| formula | space group | system | functional | result |
|---|---|---|---|---|
| B19 MoPt | - | (010) plane strained biaxially by -2.4% | r²SCAN | lowest zone-center optical phonon frequency (negative if imaginary) 96.16 1/cm |
| orthorhombic Sn₄SSe₃ | Pmmm, No. 47 | - | HSE | lowest zone-center optical phonon frequency (negative if imaginary) -112.8 1/cm |
| antifluorite Rb₂O | - | - | r²SCAN | lowest zone-center optical phonon frequency (negative if imaginary) 108.0 1/cm; average κL at 300 K 2.800 W m⁻¹ K⁻¹; Tr(κL)/3 at 300 K with zero isotopic mass variance 2.806 W m⁻¹ K⁻¹ |
| orthorhombic CrMo₂Ru₆Si₃ | Immm, No. 71 | - | GGA-PBEsol | lowest zone-center optical phonon frequency (negative if imaginary) -45.42 1/cm |
| hexagonal Sc₂PBi | P6₃/mmc, No. 194 | pressure: 2 GPa | MACE-MPA-0 (machine-learned potential) | lowest zone-center optical phonon frequency (negative if imaginary) 57.13 1/cm |
| rhombohedral TiVC | R3̄m, No. 166 | - | GGA-PBEsol | lowest zone-center optical phonon frequency (negative if imaginary) -57.00 1/cm |
| tetragonal BaLaRuO₄ | I4mm, No. 107 | - | r²SCAN | lowest zone-center optical phonon frequency (negative if imaginary) 79.37 1/cm |
| monoclinic InAlGa₂TeSe₃ | Cm, No. 8 | (100) plane strained biaxially by +1.6% | PET-MAD-S 1.6+D3(BJ) (machine-learned potential) | lowest zone-center optical phonon frequency (negative if imaginary) 48.83 1/cm |
| rhombohedral LaOH | R3̄m, No. 166 | - | GGA-PBEsol | lowest zone-center optical phonon frequency (negative if imaginary) 98.68 1/cm; ε∞ (isotropic average) 4.853; orientationally averaged refractive index in the long-wavelength limit 2.203; birefringence (ne − no) -0.028 |
| orthorhombic Mg₂CdZnTe₄ | Amm2, No. 38 | - | PET-OMAD-S+D3(BJ) (machine-learned potential) | lowest zone-center optical phonon frequency (negative if imaginary) 22.52 1/cm; average κL at 300 K 3.762 W m⁻¹ K⁻¹; Tr(κL)/3 at 300 K with zero isotopic mass variance 3.836 W m⁻¹ K⁻¹ |
| cubic RhPSe | P2₁3, No. 198 | - | GGA-PBEsol | lowest zone-center optical phonon frequency (negative if imaginary) 141.1 1/cm |
| orthorhombic Zr₂V₂C₃Si | Imm2, No. 44 | - | PET-MAD-S 1.6 (machine-learned potential) | lowest zone-center optical phonon frequency (negative if imaginary) -72.06 1/cm |